Computed values

Crystal & Space group & Case & Functional & Remark & Result \\
\hline
rhombohedral Co$_2$FeNi$_2$ (11$\bar{2}$0) & R3m & 6.1 Å film & DFT-PBEsol & - & DOS near E$_F$ (about ±0.2 eV) 1.205 states/eV per atom; spin polarization P close to the Fermi level -74.60 %; maximum spin magnetic moment on a single atom 2.929 μB \\
CaLaYAg & P4mm & (110) surface, 10.2 Å film & r²SCAN+D3(BJ)-ATM & - & DOS near E$_F$ (about ±0.2 eV) 1.070 states/eV per atom \\
hexagonal CoRu$_2$ (11$\bar{2}$0) & P$\bar{6}$m2 & 7.9 Å film & r²SCAN+rVV10 & - & DOS near E$_F$ (about ±0.2 eV) 1.049 states/eV per atom; spin polarization P close to the Fermi level -3.85 %; maximum spin magnetic moment on a single atom 2.114 μB \\
tetragonal Ru$_5$SnTi$_4$ & P4/mmm & - & DFT-r2SCAN & - & DOS near E$_F$ (about ±0.2 eV) 0.182 states/eV per atom \\
cubic GaMgNiRu (1 1 0) & F$\bar{4}$3m & 6.3 Å film & DFT-PBEsol & - & DOS near E$_F$ (about ±0.2 eV) 0.912 states/eV per atom \\
orthorhombic NScTi (1 0 0) & Pnma & 10.6 Å film & vdW-DF-cx & doubtful: the cells may differ in a second way, such as a distortion that only some of them made, so their differences needn't come from the stated change & DOS near E$_F$ (about ±0.2 eV) 0.848 states/eV per atom \\
hexagonal GdInPd (10$\bar{1}$0) & P$\bar{6}$2m & 13.1 Å film & DFT-r2SCAN & - & DOS near E$_F$ (about ±0.2 eV) 0.633 states/eV per atom; spin polarization P close to the Fermi level 12.57 %; maximum spin magnetic moment on a single atom 7.273 μB \\
Mo$_2$NiRu & - & (100) surface slab, about 8 Å thick ({110} on the underlying tetragonal axes), with Pt for the outermost Ni & DFT-r2SCAN & - & DOS near E$_F$ (about ±0.2 eV) 0.858 states/eV per atom \\
tetragonal B$_2$C$_2$Y (1 0 1) & I4/mcm & 10.6 Å film & TASK & - & DOS near E$_F$ (about ±0.2 eV) 0.177 states/eV per atom \\
La3RhIn3Sn2 & P-62m & (10-10) surface, 6.6 Å film & DFT-PBEsol & - & DOS near E$_F$ (about ±0.2 eV) 0.787 states/eV per atom \\
orthorhombic AsHf (0 0 1) & Cmcm & 17.5 Å film & DFT-r2SCAN & - & DOS near E$_F$ (about ±0.2 eV) 0.325 states/eV per atom \\
tetragonal Al$_4$Cr (1 0 0) & I4/m & 9.7 Å film & DFT-PBEsol & - & DOS near E$_F$ (about ±0.2 eV) 0.561 states/eV per atom; spin polarization P close to the Fermi level -10.43 %; maximum spin magnetic moment on a single atom 2.093 μB \\
trigonal Co$_9$MoTa$_2$ (0001) & P$\bar{3}$m1 & 6.2 Å film & PBEsol+SOC & - & DOS near E$_F$ (about ±0.2 eV) 1.249 states/eV per atom; maximum spin magnetic moment on a single atom 0.881 μB; magnitude of the largest atomic orbital magnetic moment 0.040 μB \\
tetragonal Ag$_2$BaInSe$_4$ (1 0 0) & I$\bar{4}$2m & 3.6 Å film & DFT-PBEsol & - & DOS near E$_F$ (about ±0.2 eV) 1.328 states/eV per atom \\
orthorhombic CoGa$_2$Ti (0 0 1) & Cmcm & 6.2 Å film & TM & - & DOS near E$_F$ (about ±0.2 eV) 0.721 states/eV per atom \\
monoclinic Ag$_2$AlCo$_3$ (1 0 0) & C2/m & 4.1 Å film & PBEsol+SOC & - & DOS near E$_F$ (about ±0.2 eV) 1.382 states/eV per atom; maximum spin magnetic moment on a single atom 1.700 μB; magnitude of the largest atomic orbital magnetic moment 0.153 μB \\
rhombohedral Ba$_8$IrSr$_6$ (0001) & R$\bar{3}$ & 14.1 Å film & DFT-r2SCAN & - & DOS near E$_F$ (about ±0.2 eV) 1.209 states/eV per atom \\
HfTa2NbN4 & P3m1 & (11-20) surface, 7.5 Å film & DFT-HSE06 & - & DOS near E$_F$ (about ±0.2 eV) 0.393 states/eV per atom \\
tetragonal Ir$_2$MgTa (1 1 0) & P4/mmm & 8.5 Å film & DFT-PBEsol & - & DOS near E$_F$ (about ±0.2 eV) 0.653 states/eV per atom \\
BiHfMg & - & (100) surface slab, about 11 Å thick ({110} on the underlying tetragonal axes) & HISS & - & DOS near E$_F$ (about ±0.2 eV) 0.320 states/eV per atom \\
orthorhombic Sc$_2$SeSi (1 1 0) & Cmcm & 7.6 Å film & DFT-PBEsol & - & DOS near E$_F$ (about ±0.2 eV) 0.808 states/eV per atom \\
Al$_4$IrNi$_2$Rh & - & (11$\bar{2}$0) surface slab, about 8 Å thick ({110} on the underlying cubic axes) & DFT-r2SCAN & - & DOS near E$_F$ (about ±0.2 eV) 0.375 states/eV per atom \\
rhombohedral AlHf$_2$N & R$\bar{3}$m & - & DFT-PBEsol & - & DOS near E$_F$ (about ±0.2 eV) 0.333 states/eV per atom; mean Fermi velocity ⟨v$_F$⟩ 5.046 10⁵ m/s; G$_{VRH}$ 93.73 GPa; Hill-averaged Young's modulus 234.8 GPa; C11 310.9 GPa; C12 68.94 GPa \\
tetragonal AuPt$_5$V$_4$ (1 1 0) & P4/mmm & 7.6 Å film & r²SCAN+SOC & - & DOS near E$_F$ (about ±0.2 eV) 1.114 states/eV per atom \\